Computed values

hybrid DFT (HSE06) predicts that the Rh-Pd compound Rh2Pd3 [I4/mmm] has a ΔEf of 0.11 eV atom⁻¹.
rVV10 predicts that HfWS2Te2 [P3m1] has a ΔEf of -0.66 eV atom⁻¹.
DFT (LDA) gives the Mg-Hf-Pt-Zn compound MgHfPtZn [F-43m] a ΔEf of -0.66 eV atom⁻¹.
RPA@r2SCAN gives the Ta-Nb-Mo compound TaNbMo4 [P-3m1] a ΔEf of -0.10 eV atom⁻¹.
DFT-PBEsol predicts that Zn4S3Te [R3m] has a ΔEf of -0.66 eV atom⁻¹.
DFT (r2SCAN) gives Sc8Zr2LiZn [I4/mmm] a ΔEf of -0.03 eV atom⁻¹.
DFT-PBEsol predicts that ScLiSSe [R3m] has a ΔEf of -1.68 eV atom⁻¹.
DFT-PBEsol predicts that the Sr-Zn compound Sr2Zn3 [Immm] has a ΔEf of -0.19 eV atom⁻¹.
PET-OMat-S (machine-learned potential) predicts that Mg3Mn3Se4Te2 [P3m1] (remark: not the ground state) has a ΔEf of -0.71 eV atom⁻¹.
SCAN+rVV10 predicts that the Mg-Cd-Sc-Zr compound MgCdSc8Zr2 [I4/mmm] (remark: doubtful: it includes the strain energy of another functional's geometry) has a ΔEf of -0.06 eV atom⁻¹.
SevenNet-l3i5+D3(BJ) (machine-learned potential) predicts that Li3Au3HF5 [Cm] has a ΔEf of -1.64 eV atom⁻¹.
DFT (LDA) gives GaAlTe3 (gallium aluminum telluride) [Cmc21] a ΔEf of -0.35 eV atom⁻¹.
PET-OMAD-S (machine-learned potential) predicts that Rb2SnHg2Te4 (rubidium tin mercury telluride) [C2/m] has a ΔEf of -0.50 eV atom⁻¹.
DFT-PBEsol gives Sr2Hg4AlInSi2 [C2] a ΔEf of -0.32 eV atom⁻¹.
SG4 predicts that SrCaNCl [P-3m1] has a ΔEf of -1.45 eV atom⁻¹.
DFT (r2SCAN) gives Mg2Cd2Zn2Te5S [C2] a ΔEf of -0.77 eV atom⁻¹.
DFT-PBEsol gives the Mg-Sn compound MgSn3 [I4/mmm] a ΔEf of -0.08 eV atom⁻¹.
r2SCAN+D4 gives LaSeO3F [P21/m] a ΔEf of -2.56 eV atom⁻¹.
DFT-PBEsol predicts that Cs2GeCl5I [I4mm] has a ΔEf of -1.41 eV atom⁻¹.
DFT (r2SCAN) gives HfTaPtSe6 (hafnium tantalum platinum selenide) [P3m1] (remark: doubtful: it includes the strain energy of another functional's geometry) a ΔEf of -0.95 eV atom⁻¹.
DFT-PBEsol predicts that SrAuSi2P3 [P21/m] has a ΔEf of -0.45 eV atom⁻¹.
BEEF-vdW gives KLaSe2 (potassium lanthanum selenide) [P63/mmc] a ΔEf of -1.86 eV atom⁻¹.
r2SCAN+SOC gives CsRb2Na3As2 (cesium rubidium sodium arsenide) [R-3m] a ΔEf of -0.45 eV atom⁻¹.
hybrid DFT (HSE06) predicts that MgCdZnO3 (magnesium cadmium zinc oxide) [Cm] has a ΔEf of -1.74 eV atom⁻¹.